Simulation summary

Formula & Space group & Case & Theory & Remark & Result \\
\hline
rutile GeO2 & P42/mnm, #136 & complex of a vacancy on the Ge sublattice and a H interstitial defect, charge -3, Cs symmetry, local vibrational mode: the 2nd highest of 2, a bend or wag of H across its bond to O & r2SCAN & - & deuterium isotopic shift Δν in the harmonic approximation (D substituted for the defect H) -280.2 cm^-1; harmonic isotopic frequency ratio ω_H/ωD (D substituted for the H atom of the defect) 1.298; harmonic wavenumber shift Δν for ¹⁸O-for-¹⁶O substitution at one oxygen atom 0.99 Å from the defect's hydrogen -7.2 cm^-1 \\
amorphous Ga-Zn-O with Ga:Zn = 1:1 & - & O atom (bonded to 1 Ga and 3 Zn; 3.00 Å from the defect) at an O vacancy with one H 4.0 Å away (charge -1; as H on metal; the missing O was bonded to 2 Ga and 2 Zn; the metals nearest to the vacant site are Ga at 1.3 Å, Zn at 1.8 Å, Zn at 2.1 Å, Zn at 3.2 Å and Zn at 3.4 Å) & r2SCAN & such values missed their lab check; a learned potential made the glass; metals trap two of the electrons & ¹⁷O quadrupolar coupling constant C_Q 3.73 MHz; asymmetry ηQ of the quadrupole coupling tensor 0.62 \\
an extra Mo atom in amorphous Y2Si2O7 & - & mean over cells' lowest sites & r2SCAN+rVV10 on r2SCAN geometries & not checked against measurements; a learned potential made the glass & transition level ε(+5/+4) measured from the VBM 0.72 eV; transition level ε(+4/+3) measured from the VBM 1.44 eV; transition level ε(+3/+2) measured from the VBM 2.41 eV; transition level ε(+2/+1) measured from the VBM 2.90 eV; transition level ε(+1/0) measured from the VBM 3.45 eV \\
gaseous InH2(NHMe) & - & name: dihydrido(methylamido)indium & binary-encounter-Bethe (BEB) theory on G0W0 levels//ωB97X-D3(BJ) & not checked against measurements & electron-impact ionisation rate coefficient for Maxwellian electrons at kT = 2 eV 4.2e-16 m³/s; electron-impact ionisation rate coefficient for Maxwellian electrons at kT = 3 eV 2.9e-15 m³/s; electron-impact ionisation rate coefficient for Maxwellian electrons at kT = 5 eV 1.7e-14 m³/s; electron-impact ionisation rate coefficient for Maxwellian electrons at kT = 10 eV 8.1e-14 m³/s \\